Simulation summary

Within HISS, Nb₂CrCN₂ [I4/mmm, No. 139] is found to have a net moment of 0.35 μB/atom.
Au₅AgCo [R3m, No. 160] (collinear AFM, moments changing sign from one (0001) plane to the next) was studied in GGA-PBEsol, where its density of states within about 0.4 eV of the Fermi level equals 0.575 states/eV per atom and its largest spin moment on one atom equals 1.866 μB.
Within GGA-PBEsol, lithium fluorosilicate [P321, No. 150] (same cell size and shape as Li₂GeF₆) is found to have a static permittivity of 11.6.
GeSiO₄ [Cmmm, No. 65] was studied in r²SCAN, where its bulk modulus equals 283 GPa.
Within PET-OMat-S (machine-learned potential), Al₅PtTi₄ [P4/mmm, No. 123] is found to have an energy of formation of -0.52 eV/atom.
Within sX-LDA, Ta3Pt [Cmmm] (at 8 GPa) is found to have a theoretical band gap of 0.00 eV. In the lab, Ta3Pt (A15, Pm-3n) at ambient pressure shows a band gap of 0 eV (a metal, no gap).
Within HSE, Sn₂Pd₂Sr [P4/nmm, No. 129] is found to have a volume of 23.3 Å³/atom.
Within HSE, Li2CdSiS2Se2 [Pc] is found to have a theoretical band gap of 3.08 eV.
Within rev-vdW-DF2, Sc₄Se₃Te₃ [R-3m, No. 166] (ε_biax = +1.5% in the (0001) plane, all other strains zero) is found to have a mean electron mass of 0.60 m_e.
Within r²SCAN, InMoO₄ [Cmmm, No. 65] is found to have a shear modulus (Hill average) of 86.49 GPa, a Young's modulus (Hill average) of 227.8 GPa, a largest spin moment on one atom of 0.910 μB, a Poisson's ratio (Hill average) of 0.317, a longitudinal speed of sound in a polycrystal of 7.161 km/s and a transverse speed of sound in a polycrystal of 3.708 km/s.
Sn₂PdCu₄Ag [Pmm2, No. 25] was studied in GGA-PBEsol, where its density of states within about 0.2 eV of the Fermi level equals 0.304 states/eV per atom.
Within PBEsol+U, Mo₃ReO₁₂ [Im-3m, No. 229] is found to have a density of states within about 0.4 eV of the Fermi level of 0.126 states/eV per atom.